Calculations on an indium substitutional on silicon (In_Si) in beta-silicon nitride with hybrid DFT (HSE06) (remark: a charge may not be stable; a lower state may be missing; the carriers may be the host's own; a further charge may be stable; not checked against measurements) yield a lowest stable charge of -3 e.
With hybrid DFT (HSE06), we obtain for a tungsten interstitial defect (W_i) in zinc-blende GeSi (remark: a lower state may be missing; a further charge may be stable; this method missed its lab check) a lowest stable charge of 0.00 e.
With DD-RSH-CAM, we obtain for Mg on Ge's site in diamond-cubic Ge (space group Fd-3m) (remark: a further charge may be stable; a charge may not be stable; this method missed its lab check) a lowest stable charge of -2 e.
With DD-RSH-CAM, we obtain for a platinum substitutional on tantalum (Pt_Ta) in B-tantala (space group C2/c) (remark: a further charge may be stable) a lowest stable charge of -3 e.
With DD-RSH-CAM, we obtain for a nitrogen interstitial defect (N_i) in A-type lanthana (remark: a lower state may be missing; the guest may have taken a host atom's site; a further charge may be stable; this method missed its lab check) a lowest stable charge of -3 e.
Calculations on a ruthenium interstitial defect (Ru_i) in GeAsSe (space group Pnna) with hybrid DFT (HSE06) (remark: a lower state may be missing; a charge may not be stable; a further charge may be stable; this method missed its lab check) yield a lowest stable charge of -3 e.
With r²SCAN with HSE06 band edges, we obtain for a nickel substitutional on aluminum (Ni_Al) in zinc-blende aluminum arsenide (space group F-43m) (remark: a charge may not be stable; this method missed its lab check) a lowest stable charge of -2 e.
With hybrid DFT (HSE06), we obtain for a germanium substitutional on hafnium (Ge_Hf) in HfZrO4 (HZO) (space group Cmmm) (remark: a further charge may be stable) a lowest stable charge of -2 e.
Calculations on a tantalum substitutional on zinc (Ta_Zn) in cubic zinc telluride with r²SCAN+rVV10 with HSE06 band edges yield a lowest stable charge of -1 e.
Calculations on Ge on Se's site in gamma-InSe (space group R3m) (on the 3a site with 3 In neighbours at a mean 2.65 Å) with hybrid DFT (HSE06) (remark: a further charge may be stable; a charge may not be stable) yield a lowest stable charge of -2 e.
Calculations on an oxygen substitutional on fluorine (O_F) in cubic calcium fluoride with hybrid DFT (HSE06) (remark: not checked against measurements) yield a lowest stable charge of -1 e.
Calculations on a ruthenium interstitial defect (Ru_i) in 2H-molybdenum diselenide with DD-RSH-CAM (remark: a lower state may be missing; a charge may not be stable; this method missed its lab check) yield a lowest stable charge of -2 e.
Calculations on an indium substitutional on carbon (In_C) in 3C-silicon carbide with DD-RSH-CAM (remark: a further charge may be stable; this method missed its lab check) yield a lowest stable charge of -1 e.
With r²SCAN+rVV10 with HSE06 band edges, we obtain for a tantalum substitutional on indium (Ta_In) in indium(III) antimonide-I (remark: this method missed its lab check) a lowest stable charge of 0.00 e.
Calculations on a fluorine interstitial defect (F_i) in YAl3N4 (space group Cm) (ordered alloy) with DD-RSH-CAM (remark: a lower state may be missing; a further charge may be stable; this method missed its lab check) yield a lowest stable charge of -1 e.
With DD-RSH-CAM, we obtain for Co on Sn's site in rutile SnO2 (space group P42/mnm) (remark: a further charge may be stable; this method missed its lab check) a lowest stable charge of -2 e.